Calculated properties

Within SevenNet-0 (machine-learned potential), BaSrNbTiO6 (P4mm) (-1.2% biaxial strain in the (001) plane) is found to have an elastic strain energy of 3.761 meV atom⁻¹ and a mean in-plane normal stress in the tension-positive convention of -3.864 GPa.

Within GGA-PBE, cubic BaTiO₃ (Pm3̄m) (+1.6% (001) biaxial strain, out-of-plane dimension fixed) is found to have an elastic strain energy of 7.017 meV atom⁻¹ and a mean in-plane normal stress in the tension-positive convention of 5.594 GPa.

Pt₂NiGe₂ (Amm2) (ε = +1% along [100], all other strain components zero) was studied in MACE-MPA-0 (machine-learned potential), where its elastic strain energy equals 1.241 meV atom⁻¹ and its stress along the uniaxial loading direction (positive for tension) equals 2.529 GPa.

BaPbSn₂O₆ (P4/mmm) (ε = +1.6% along [110], all other strain components zero) was studied in GGA-PBEsol, where its elastic strain energy equals 2.779 meV atom⁻¹ and its stress along the uniaxial loading direction (positive for tension) equals 4.225 GPa.

Within PET-OMAD-S+D3(BJ) (machine-learned potential), nitratine (NaNO3) (R-3c) (+1.5% shear strain between [0001] and [11-20]) is found to have an elastic strain energy of 0.145 meV atom⁻¹ and a stress in shear of 0.266 GPa.

Within r²SCAN, ordered W₀.₅Mo₀.₅O₃ (Pc) (shear strain of +2.4% between the [001] and [010] directions) is found to have an elastic strain energy of 0.878 meV atom⁻¹ and a stress in shear of 0.857 GPa.

LaMnGa₂ (P4/mmm) (biaxial ε_∥ = -1.2%, (001) plane) was studied in MACE-MPA-0 (machine-learned potential), where its elastic strain energy equals 1.610 meV atom⁻¹ and its mean in-plane normal stress in the tension-positive convention equals -1.039 GPa.

Within SevenNet-l3i5 (machine-learned potential), zinc blende InAs (biaxial ε_∥ = +3%, (110) plane) is found to have an elastic strain energy of 14.38 meV atom⁻¹ and a mean in-plane normal stress in the tension-positive convention of 2.565 GPa.